| Crystal | Symmetry | Case | Method | Remark | Result |
|---|---|---|---|---|---|
| Co(0001) with Pd in a quarter of its top layer | - | - | r2SCAN+rVV10 | the added element's arrangement is assumed | electron work function 5.07 eV |
| pyridine adsorbed on GaN(0001), with OH on three in four of the top Ga atoms and H2O on the rest | - | coverage 0.95 per nm², intact | r2SCAN+rVV10 | the slab has an unscreened polarization field; the surface is metastable, as it has a lower form | surface deformation energy 2.28 eV; distortion energy of the adsorbate, E_dist,ads 0.08 eV; adsorbate-slab interaction energy, excluding deformation energies -3.12 eV; non-local dispersion part of the adsorption energy -0.28 eV |
| two-atom system of uncharged Ge and Ru in free space | - | lowest electronic state found, spin-unrestricted | scalar-relativistic r2SCAN | - | total spin squared ⟨S²⟩ at an interatomic distance of 0.3 Å 1.00; total spin squared ⟨S²⟩ at an interatomic distance of 0.35 Å 0.00; total spin squared ⟨S²⟩ at an interatomic distance of 0.4 Å 0.00; total spin squared ⟨S²⟩ at an interatomic distance of 0.45 Å 2.04; total spin squared ⟨S²⟩ at an interatomic distance of 0.5 Å 2.00; total spin squared ⟨S²⟩ at an interatomic distance of 0.6 Å 0.00 |
| monoclinic hafnium oxide | P21/c | Fe_Hf, charge +1, spin 5/2, about C1 symmetry, nucleus: O with 1 Fe at 1.98 Å and 3 Hf at 2.18 to 2.46 Å, 1.98 Å from the atom with the most spin | HSE06 | - | ¹⁷O HFC principal value A_ii (lowest in magnitude) -0.90 MHz; principal component of A(¹⁷O) with the second-largest magnitude -5.18 MHz; principal component of A(¹⁷O) with the largest absolute value -6.15 MHz; core spin-polarisation contribution to A_iso(¹⁷O) 0.36 MHz |
| V_O–N complex near the a-SiO2/a-InGaZnO4 interface | - | 0.3 Å into the amorphous SiO2 from interface 1 | r2SCAN | one site in one model; includes a wider rearrangement of the stack; not checked against measurements | N binding energy at fixed charge state q = +1 (free-atom reference, positive = bound) 4.62 eV |
| gas-phase protolysis Ir(acac)(CO)2 + N2H4 → Ir(NH2NH)(CO)2 + Hacac | - | Hacac: acetylacetone (enol), acac: acetylacetonate | ωB97X-D3(BJ) | - | interatomic distance R(Ir-N) of the newly created bond in the first product 2.03 Å; BO_Mayer(Ir–N) of the new bond in product 1 1.27; partial atomic charge (Hirshfeld) on Ir in product 1 0.01 e; r(H–O) for the bond formed in the second product 1.01 Å; Mayer bond order (MBO) of the newly formed H–O bond in the second product 0.86 |
| amorphous indium gallium zinc oxide with an atomic ratio of In:Ga:Zn = 3:1:1 | - | O atom (bonded to 2 In, 1 Ga and 1 Zn at 1.86 to 2.24 Å), defect-free, quenched sample 2 | r2SCAN with semicore states | such values missed their lab check; a learned potential made the glass | electric quadrupole coupling constant C_Q of the O-17 nucleus -2.23 MHz |
| amorphous-phase Ga2O3 | - | 72 Ga atoms, defect-free, quenched sample 2 | r2SCAN | such values missed their lab check; a learned potential made the glass | avg. ⁷¹Ga QCC magnitude (C_Q, all sites) 16.1 MHz; ⟨abs(C_Q)⟩ of ⁷¹Ga over the 32 sites with 4 Ga–O bonds each 18.1 MHz; ⟨abs(C_Q)⟩ of ⁷¹Ga over the 35 sites with 5 Ga–O bonds each 14.6 MHz; ⟨abs(C_Q)⟩ of ⁷¹Ga over the 5 sites with 6 Ga–O bonds each 14.0 MHz |
| step Si2H6* + F* → SiH3SiH2* + HF* on Ir(111) with a preadsorbed F coverage of 7.8 nm⁻² | - | 1.03 nm² cell | RPBE//rev-vdW-DF2 | an adsorbed state may be short-lived; only a state on top of the layer, and a chemisorbed one may have been missed; it may split as it lands; only an estimate, as no saddle converged; a reactant or product has no intact minimum | activation barrier with respect to the separately adsorbed reactants 0.02 eV |
| cubic rhodium silicide | P213 | off-center O_Si | RPBE + defect scattering theory | not checked against measurements; only the initial slope, as a whole at.% may add far less | Δρ_0/c in the dilute limit 486 μΩ cm per at.% |
| conversion of Al(N(CH3)2)3* and TiCl4* to Al(N(CH3)2)3Cl* and TiCl3* on aluminum-terminated γ-TiAl(110) | - | - | RPBE//rev-vdW-DF2 | this method puts whole depositions too far uphill; may include the slab's own magnetism | energy of reaction with all species adsorbed separately 0.36 eV |
| clean (110) surface of molybdenum | - | MoCl5 adsorbed on a full inhibitor layer of pentanenitrile (bound by BuCN → C5H8N* + ½ H2; 2.6 per nm²), 1.54 nm² cell | r2SCAN+rVV10 | - | shortest distance from the molecule's Cl to the surface's Mo 2.52 Å; height of the precursor Mo atom above the topmost heavy atom of the undisturbed layer 1.0 Å; Bader charge of the adsorbate -1.35 e |